Computed values

Crystal	Space group	Case	Functional	Remark	Result
Nb₅V₃C₃N₅	No. 156	O dopant on a C site (next to 6 V), 16.7% O	HSE06 hybrid DFT	-	electronic DOS in a window of about ±0.4 eV centered on the Fermi energy 0.326 states/eV per atom
(010) TiCo₂NiSi₂ surface	No. 11	3.6 Å film	HSE06 hybrid DFT	-	computed energy band gap 0.0 eV
Y₄GaAsS₂	No. 10	P dopant on a S site (site 2 of 2), 1 in 8	MACE-MPA-0 (machine-learned potential)	-	substitution energy 0.8 eV
Cr₄AgZnS₈	No. 119	-	PBEsol+DMFT	-	long-time d-shell moment in the paramagnet (maximum over sites) 2.981 Bohr magnetons; max. d-shell μ_inst 3.232 Bohr magnetons
La2RhSn4	Amm2	-	GGA-PBEsol	without LO-TO splitting	maximum zone-center phonon frequency (no LO-TO splitting) 229 cm^-1
2H-BaNiO3	P63/mmc	Sb substituting for Ni, 1 in 12	PBE0	doubtful: the run may have ended in a false, metastable or unconverged electronic or spin state	computed maximum bandgap in the neighbourhood of the Fermi energy 2.524 eV; computed ε(lowest unoccupied) − ε(highest occupied) 0.000 eV
Sc₄AsS₂	No. 63	-	BEEF-vdW	doubtful: it includes the strain energy of another functional's geometry	E_f -1.5 eV/atom
MgPtIn4	I4/mcm	(100) surface, 6.9 Å film	GGA-PBEsol	-	work function φ 4.0 eV
Zr₅N₂	No. 2	neutral Zr vacancy (site 1 of 3), 28-atom cell	HSE06 hybrid DFT	-	electronic DOS in a window of about ±0.4 eV centered on the Fermi energy 0.551 states/eV per atom
RuCuAl₆	No. 10	neutral Cu antisite on the Ru site, 32-atom cell	r2SCAN meta-GGA	-	avg. 1NN radial relaxation around the defect (+ outward, − inward) 0.006 Å; greatest distance moved by any host atom 0.093 Å
In₃AlAs₂Sb₂	No. 156	Ge dopant on a Sb site (site 2 of 2), 1 in 8	r2SCAN meta-GGA	-	length of lattice vector a 4.351 Å; lattice constant c 14.51 Å; average of the 4 shortest interatomic distances from the doping site 2.592 Å; ΔV/V (per-atom volumes) -1.886 %
Zr₅FeSb₃	No. 193	Mn dopant on a Fe site, 1 in 4	GGA-PBEsol	-	electronic DOS in a window of about ±0.4 eV centered on the Fermi energy 0.731 states/eV per atom; spin polarization ratio near the Fermi energy -3.65 %; net spin magnetic moment per cell 4.383 Bohr magnetons; max. atomic spin moment m_s 1.378 Bohr magnetons
Ti2Al3	P4/m	-	HSE06 hybrid DFT	doubtful: it includes the strain energy of another functional's geometry	E_f -0.5 eV/atom
Zr₈N₂O₃	No. 12	-	GGA-PBEsol	-	E_f -1.9 eV/atom
Hf₆CN₅	No. 148	neutral C vacancy, 48-atom cell, from the pure elements	r2SCAN meta-GGA	-	formation energy E_f 2.0 eV
W₄Mo₃	No. 160	-	GGA-PBEsol	-	B_0 306 GPa
Zr3GeO8	P-43m	-	HSE06 hybrid DFT	-	computed energy band gap 5.8 eV
Ta2NbSiC4	P3m1	-	HSE06 hybrid DFT	-	computed energy band gap 0.0 eV
hafnium tritelluride	No. 11	-	MGGAC	-	electronic DOS in a window of about ±0.4 eV centered on the Fermi energy 0.246 states/eV per atom
YGa₃	No. 221	neutral Y interstitial, 32-atom cell, Y-rich	AM05	doubtful: it includes the strain energy of another functional's geometry	formation energy E_f -0.3 eV
Sc₃CuZn₂CdSi₂	No. 38	-	SevenNet-l3i5 (machine-learned potential)	-	atomic volume 17 Å³ per atom
Sn₂TaSe₆	No. 148	-	HSE06+D3(BJ)	-	electronic DOS in a window of about ±0.4 eV centered on the Fermi energy 0.183 states/eV per atom
La₄AgZn₂Al	No. 166	-	r2SCAN+D3(BJ)-ATM+SOC	-	electronic DOS in a window of about ±0.4 eV centered on the Fermi energy 0.893 states/eV per atom
(112̄0) chromium gallium carbide surface	No. 166	7.1 Å film	r2SCAN meta-GGA	-	net spin moment 1.0 Bohr magnetons per atom
zirconium tritelluride	No. 11	2D sheet, 1 layer	HSE06+D3(BJ)	-	electronic DOS in a window of about ±0.2 eV centered on the Fermi energy 0.221 states/eV per atom
WMo₆	No. 139	-	PET-MAD-S 1.6 (machine-learned potential)	-	polycrystalline shear modulus in the Voigt-Reuss-Hill approximation 102.6 GPa; VRH Young's modulus 259.9 GPa; C11 324.8 GPa; C12 116.3 GPa; C13 115.9 GPa; C33 324.6 GPa
ScPd	Pm-3m	neutral Sc vacancy, 32-atom cell, Sc-rich	r2SCAN meta-GGA	-	formation energy E_f 2.3 eV
Cu6Zn	R-3	(10-11) surface, 12.7 Å film	HSE06 hybrid DFT	doubtful: it includes the strain energy of another functional's geometry	surface energy σ 1.6 J/m^2
Cd4Zn3Te7	Imm2	neutral Zn vacancy (site 3 of 3), 28-atom cell	HSE06 hybrid DFT	doubtful: the moment doesn't fit the electron count, so bands are partly filled on this k-mesh	computed maximum bandgap in the neighbourhood of the Fermi energy 1.307 eV; computed ε(lowest unoccupied) − ε(highest occupied) 0.000 eV; net spin magnetic moment per cell 1.25 Bohr magnetons; max. atomic spin moment m_s 0.189 Bohr magnetons
(112̄0) RuNi₂Cu surface	No. 187	7.7 Å film	DFT-LDA	doubtful: it includes the strain energy of another functional's geometry	surface energy σ 2.8 J/m^2
Al₂In₂BN₂As₃	No. 6	-	GGA-PBEsol	-	computed energy band gap 0.0 eV
InAl3B2As6	P1	Ge substituting for B (site 1 of 2), 1 in 4	r2SCAN+D3(BJ)-ATM	-	computed ε(lowest unoccupied) − ε(highest occupied) 0.000 eV